Calculated properties

Crystal	Space group	System	Functional	Remark	Result
rubidium gold selenide (RbAuSe)	Cmcm	neutral Rb vacancy (V<sub>Rb</sub>), under +1.5% of biaxial strain in the (001) plane, 24-atom cell	PBEsol	doubtful: the moment doesn't fit the electron count, so bands are partly filled on this k-mesh	net spin moment of the cell 0.776 μB; largest spin moment on one atom 0.056 μB
InGaSSe	R3m	free-standing 2D crystal, 4 layers	PET-OMAD-S+D3(BJ) (machine-learned potential)	-	cleavage energy 0.50 J/m2